DFT results

formula	space group	case	method	remark	result
monoclinic Zr6FeZn	C2/m	neutral Zn antisite on the Zr site (Zn_{Zr}) (13-fold site), 32-atom supercell	r2SCAN+rVV10	-	DOS within ~0.4 eV of EF 1.007 states/eV per atom; spin polarization near EF -6.58 %; net spin magnetisation per cell 4.416 μB; maximum spin magnetic moment on a single atom 2.321 μB
trigonal Ti6CoS2	P31m	neutral Ti vacancy (V_{Ti}) (12-fold site), 27-atom supercell, referenced to the pure elements	r2SCAN+rVV10	-	E_form 2.22 eV
tetragonal ordered Mg0.5Hg0.25Zn0.25Se	I-42m	-	PET-OMat-S+D3(BJ) (machine-learned potential)	-	V/N 25.8 Å3/atom
monoclinic copper(II) hexafluorozirconate	C2/m	(001) surface plane, film 8.3 angstroms in thickness	r²SCAN	-	maximum spin magnetic moment on a single atom 0.820 μB
tetragonal AuCuIn	I4mm	(100) surface plane, film 8.5 angstroms in thickness	GGA-PBEsol	doubtful	DOS within ~0.2 eV of EF 0.368 states/eV per atom
orthorhombic CrNiP	Pnma	(010) surface plane, film 7.0 angstroms in thickness	r²SCAN	not the ground state	DOS within ~0.2 eV of EF 0.410 states/eV per atom; spin polarization near EF 42.23 %; maximum spin magnetic moment on a single atom 3.392 μB
orthorhombic Hf3Ti2In	Cmmm	(010) surface plane, film 19.8 angstroms in thickness	SOGGA	doubtful: it includes the strain energy of another functional's geometry	γ_surf 2.25 J m⁻²
cubic CoNiAs	F-43m	(110) surface plane, film 7.6 angstroms in thickness	HSE03	-	DOS within ~0.2 eV of EF 0.594 states/eV per atom